compound; space group; method; result
RbCdCl3; Pnma; DFT (r2SCAN); r2SCAN gap without the coupling 4.38 eV
BaLaZnNbO6; P1; DFT (r2SCAN); "gap slope with pressure -5.2 meV/GPa; calculated gap slope with log volume 0.75 eV; calculated least direct gap slope with log volume 0.37 eV; hydrostatic bulk modulus 144 GPa"